First-principles data

When an In atom (bonded to 5 O; to 6 O without the defect; 2.51 Å from the defect) at an O vacancy (charge +2; the missing O was bonded to 4 In; nearest metals In at 2.2 Å, In at 2.5 Å, In at 2.5 Å, In at 2.6 Å and In at 3.1 Å) in non-crystalline In–Ga–Zn oxide with [In]:[Ga]:[Zn] = 4:1:1 is calculated with LAK on r2SCAN geometries (remark: such values missed their lab check, which had only other elements; a learned potential made the glass), the C_Q(¹¹⁵In) is 194 MHz.
When an In atom (bonded to 5 O; 3.06 Å from the defect) at an O vacancy with one H 2.6 Å away (charge -1; as H on metal; the missing O was bonded to 4 In; the metals nearest to the vacant site are In at 1.8 Å, In at 2.1 Å, In at 2.3 Å, In at 3.0 Å and In at 3.9 Å) in amorphous In2O3 is calculated with HSE06 on r2SCAN geometries (remark: such values missed their lab check, which had only other elements; a learned potential made the glass; it may ionize in a larger cell; metals trap two of the electrons, and in HSE06 such forms are almost never as stable as charge +1; the sign means little, as η is near 1), the C_Q(¹¹⁵In) is -179 MHz.
When an In atom (bonded to 6 O; 3.73 Å from the defect) at an O vacancy with one H 2.2 Å away (charge -1; as H on metal; the missing O was bonded to 2 In and 1 Zn; the metals nearest to the vacant site are In at 1.6 Å, In at 1.8 Å, Zn at 2.3 Å, In at 3.2 Å and In at 3.3 Å) in amorphous indium zinc oxide with an atomic In:Zn ratio of 1:1 is calculated with DFT (r2SCAN) (remark: such values missed their lab check, which had only other elements; a learned potential made the glass; the structure isn't a minimum in HSE06; it may ionize in a larger cell; metals trap two of the electrons, and in HSE06 such forms are almost never as stable as charge +1), the C_Q(¹¹⁵In) is 237 MHz and the EFG tensor asymmetry is 0.53.
We ran LAK on r2SCAN geometries on an In atom (bonded to 5 O at 2.07 to 2.26 Å) in amorphous In-Zn oxide (In:Zn = 2:1) (defect-free, quenched sample 4) (remark: such values missed their lab check, which had only other elements; a learned potential made the glass; the sign means little, as η is near 1) and found that its C_Q(¹¹⁵In) is 230 MHz.
When an In atom (bonded to 4 O; 3.07 Å from the defect) at an O vacancy with one H 3.6 Å away (charge -1; as H on metal; the missing O was bonded to 3 In; the metals nearest to the vacant site are Ga at 1.7 Å, In at 1.7 Å, In at 2.3 Å, In at 3.1 Å and In at 3.1 Å) in non-crystalline In–Ga–Zn oxide with [In]:[Ga]:[Zn] = 3:1:1 is calculated with LAK on r2SCAN geometries (remark: such values missed their lab check, which had only other elements; a learned potential made the glass; it may ionize in a larger cell; metals trap two of the electrons, and in HSE06 such forms are almost never as stable as charge +1), the C_Q(¹¹⁵In) is 255 MHz.
We ran HSE06 on r2SCAN geometries on an In atom (bonded to 5 O; to 6 O without the defect; 3.90 Å from the defect) at an O vacancy holding one H (charge -1; as H on metal; the missing O was bonded to 1 In, 1 Ga and 1 Zn; nearest metals Ga at 1.8 Å, Zn at 1.9 Å, Zn at 2.5 Å, In at 2.7 Å and Ga at 3.6 Å) in non-crystalline In–Ga–Zn oxide with [In]:[Ga]:[Zn] = 2:1:2 (remark: such values missed their lab check, which had only other elements; a learned potential made the glass; it may ionize in a larger cell; metals trap two of the electrons, and in HSE06 such forms are almost never as stable as charge +1) and found that its C_Q(¹¹⁵In) is -192 MHz.
We ran LAK on r2SCAN geometries on an In atom (bonded to 6 O; 3.99 Å from the defect) at an O vacancy (charge +2; the missing O was bonded to 3 In; nearest metals In at 2.2 Å, In at 2.3 Å, In at 2.5 Å, In at 3.4 Å and In at 3.4 Å) in amorphous indium gallium oxide with an atomic In:Ga ratio of 2:1 (remark: such values missed their lab check, which had only other elements; a learned potential made the glass) and found that its C_Q(¹¹⁵In) is -197 MHz.
We ran r2SCAN with semicore states on an In atom (bonded to 5 O at 2.05 to 2.23 Å) in amorphous In-Zn oxide (In:Zn = 5:1) (defect-free, quenched sample 5) (remark: such values missed their lab check, which had only other elements; a learned potential made the glass; the sign means little, as η is near 1) and found that its C_Q(¹¹⁵In) is 296 MHz.